Task: estimate the r2SCAN+rVV10 result for R-3m RbErS2(10-14) on Fm-3m MgS(100).
Answer: ideal work of separation (W_sep) 0.47 J/m^2, shortest interatomic distance across the interface 2.57 Å and interfacial dipole -0.44 eV